Calculated properties

Calculations on P replacing Si paired with As replacing Si in alpha-quartz SiO2 [P3_221] (charge -1, spin 1/2, about C1 symmetry, nucleus: P with 4 O at 1.45 to 1.57 Å, part of the defect, 3.87 Å from the atom with the most spin) with HSE06 hybrid DFT (remark: this charge is never the stable one; the isotropic part lacks core polarization) yield a ³¹P isotropic hyperfine interaction a_iso of 22.5 MHz and a ³¹P anisotropic hyperfine coupling constant b (A∥ = a + 2b) of 2.23 MHz.
Calculations on interstitial P in zincblende InP [F-43m] (charge 0, spin 1/2, about Cs symmetry, nucleus: P with 1 P at 2.13 Å and 3 In at 2.52 to 2.62 Å, 2.13 Å from the atom with the most spin) with PBEsol on HSE06 geometries (remark: the isotropic part lacks core polarization; in a test radical the isotropic part was over 25% off the all-electron value) yield a ³¹P isotropic hyperfine interaction a_iso of 16.1 MHz and a ³¹P anisotropic hyperfine coupling constant b (A∥ = a + 2b) of 66.8 MHz.
With r²SCAN on HSE06 geometries, we obtain for a P monovacancy paired with a Ga monovacancy in 3C-GaP (charge +2, spin 1, about Cs symmetry, nucleus: P with 3 Ga at 2.35 to 2.36 Å, 3.67 Å from the atom with the most spin, mean of 2 alike) (remark: the isotropic part lacks core polarization) a ³¹P isotropic hyperfine interaction a_iso of 259 MHz and a ³¹P anisotropic hyperfine coupling constant b (A∥ = a + 2b) of 63.5 MHz.
Calculations on a Si monovacancy paired with P replacing Si in 4H-SiC (4H polytype, charge -2, spin 1/2, on the hexagonal site of Si and the quasi-cubic site of Si, about C1 symmetry, nucleus: P with 4 C at 1.70 to 1.85 Å, part of the defect, 3.73 Å from the atom with the most spin) with r²SCAN on HSE06 geometries (remark: the isotropic part lacks core polarization) yield a ³¹P isotropic hyperfine interaction a_iso of -3.88 MHz and a ³¹P anisotropic hyperfine coupling constant b (A∥ = a + 2b) of 0.52 MHz.
Calculations on P replacing O in beta-Ga2O3 (charge 0, spin 1/2, on the O site with 3 Ga at a mean 1.91 Å, about Cs symmetry, nucleus: P with 3 Ga at 2.20 to 2.28 Å, part of the defect and with the most spin) with DD-PBE0 on HSE06 geometries (remark: this charge is never the stable one; the isotropic part lacks core polarization) yield a ³¹P isotropic hyperfine interaction a_iso of 364 MHz and a ³¹P anisotropic hyperfine coupling constant b (A∥ = a + 2b) of 249 MHz.
Calculations on P replacing N in wurtzite AlN [P6_3mc] (charge +1, spin 1/2, about C3v symmetry, nucleus: P with 4 Al at 2.22 to 2.42 Å, part of the defect and with the most spin) with PBEsol on HSE06 geometries (remark: the isotropic part lacks core polarization; in a test radical the isotropic part was over 25% off the all-electron value) yield a ³¹P isotropic hyperfine interaction a_iso of 77.2 MHz and a ³¹P anisotropic hyperfine coupling constant b (A∥ = a + 2b) of 176 MHz.
With DD-PBE0 on HSE06 geometries, we obtain for P replacing Si paired with P replacing Si in beta-Si3N4 [P6_3/m] (charge -1, spin 1/2, about C1 symmetry, nucleus: P with 4 N at 1.54 to 1.70 Å, part of the defect, 4.57 Å from the atom with the most spin) (remark: this charge is never the stable one; the isotropic part lacks core polarization) a ³¹P isotropic hyperfine interaction a_iso of -0.24 MHz and a ³¹P anisotropic hyperfine coupling constant b (A∥ = a + 2b) of 0.27 MHz.
With r²SCAN on HSE06 geometries, we obtain for P replacing Hf in m-HfO2 (charge 0, spin 1/2, about C1 symmetry, nucleus: P with 3 O at 1.57 to 1.59 Å, part of the defect and with the most spin) (remark: this charge is never the stable one; the isotropic part lacks core polarization) a ³¹P isotropic hyperfine interaction a_iso of 3391 MHz and a ³¹P anisotropic hyperfine coupling constant b (A∥ = a + 2b) of 184 MHz.